{"compound": "La3BeSbS7", "space_group": "P63", "method": "r2SCAN shifted to the HSE06 gap", "long-wavelength limit of the optical refractive index n_∞": 2.68, "optical dielectric constant": 7.18, "index of refraction at 589 nm": 2.93, "zero-frequency electronic birefringence Δn(0)": 0.007, "birefringence at 589 nm": 0.013, "threshold energy for direct absorption of 1 per micrometer [eV]": 2.59}
{"compound": "BeBaSiO4", "space_group": "Cm", "method": "r2SCAN", "Ba 5p electron count per atom (filled states)": 5.9, "occupied Ba 5p band center relative to the valence band maximum [eV]": -10.53, "Si 3p electron count per atom (filled states)": 1.0, "occupied Si 3p band center relative to the valence band maximum [eV]": -4.03, "O 2p electron count per atom (filled states)": 5.2, "occupied O 2p band center relative to the valence band maximum [eV]": -2.39}